Calculated properties

InCl(NH3) + Cl⁻ channel of DEA to gaseous InCl2(NH3)
functional: r2SCAN-D4//ωB97X-D3(BJ)
remark: not checked against measurements
minimum energy thermochemically required for the reaction at 0 K: -1.08 eV

In⁺ + I⁻ ion-pair channel in gas-phase electron–InI collisions
functional: PBE0-D3(BJ)//ωB97X-D3(BJ)
remark: not checked against measurements
minimum energy thermochemically required for the reaction at 0 K: 6.10 eV

the gas-phase dissociative electron attachment e⁻ + CoO → Co + O⁻
functional: B2GP-PLYP-D3(BJ)//ωB97X-D3(BJ)
remark: not checked against measurements; spin-contaminated
minimum energy thermochemically required for the reaction at 0 K: 1.98 eV

gas-phase dissociative electron attachment e⁻ + Sn(OEt) → Sn⁻ + OEt
functional: CCSD(T)//ωB97X-D3(BJ)
remark: not checked against measurements; a structure keeps a stray imaginary mode
minimum energy thermochemically required for the reaction at 0 K: 1.95 eV

the gas-phase ion-pair formation e⁻ + InMe(NH3) → InMe⁻ + NH3⁺ + e⁻
functional: PBE0-D3(BJ)//ωB97X-D3(BJ)
remark: not checked against measurements
minimum energy thermochemically required for the reaction at 0 K: 10.13 eV

gas-phase electron-impact dissociative ionization MoCl2(OH) + e⁻ → OH⁺ + MoCl2 + 2e⁻
functional: PBE0-D3(BJ)//ωB97X-D3(BJ)
remark: not checked against measurements
minimum energy thermochemically required for the reaction at 0 K: 17.14 eV

gas-phase dissociative ionization e⁻ + SbCl2(NMe2) → SbCl2⁺ + NMe2 + 2 e⁻
functional: ωB97M-V//ωB97X-D3(BJ)
remark: not checked against measurements
minimum energy thermochemically required for the reaction at 0 K: 10.70 eV

gas-phase dissociative ionization e⁻ + SbH2Me → SbHMe + H⁺ + 2 e⁻
functional: ωB97M-V//ωB97X-D3(BJ)
remark: not checked against measurements
minimum energy thermochemically required for the reaction at 0 K: 16.23 eV

the gas-phase dissociative electron attachment e⁻ + InMe(OMe)2 → In(OMe)2 + CH3⁻
functional: ωB97M-V//ωB97X-D3(BJ)
remark: not checked against measurements
minimum energy thermochemically required for the reaction at 0 K: 2.60 eV

gas-phase dissociative ionization e⁻ + WF6(PMe3) → WF5(PMe3) + F⁺ + 2 e⁻
functional: B2GP-PLYP-D3(BJ)//ωB97X-D3(BJ)
remark: not checked against measurements
minimum energy thermochemically required for the reaction at 0 K: 21.33 eV

AlO + Cl⁻ channel of DEA to gaseous AlOCl
functional: r2SCAN-D4//ωB97X-D3(BJ)
remark: not checked against measurements
minimum energy thermochemically required for the reaction at 0 K: 0.76 eV

gas-phase dissociative electron attachment e⁻ + SnMe3(GeH3) → SnMe2(GeH3) + CH3⁻
functional: B2GP-PLYP-D3(BJ)//ωB97X-D3(BJ)
remark: not checked against measurements
minimum energy thermochemically required for the reaction at 0 K: 2.90 eV